Sb on Ge's site next to a vacancy of Ge in rutile GeO2 (P42/mnm) (charge -2, spin 1/2, about C1 symmetry, nucleus: Ge with 6 O at 1.74 to 1.96 Å, 1.91 Å from the atom with the most spin) was studied in HSE06 (remark: the isotropic part lacks core polarization), where its isotropic ⁷³Ge hyperfine constant equals 10.8 MHz and its anisotropic ⁷³Ge hyperfine coupling constant b (A∥ = a + 2b) equals 0.26 MHz.
Within HSE06, a substitutional Cr impurity in diamond-cubic Ge (at the measured lattice, charge 0, spin 1, about Td symmetry, nucleus: Ge with 4 Ge at 2.44 to 2.45 Å, 4.01 Å from the atom with the most spin, mean of 12 alike) (remark: may be spin-contaminated; the isotropic part lacks core polarization) is found to have an isotropic ⁷³Ge hyperfine constant of -2.49 MHz and an anisotropic ⁷³Ge hyperfine coupling constant b (A∥ = a + 2b) of 0.48 MHz.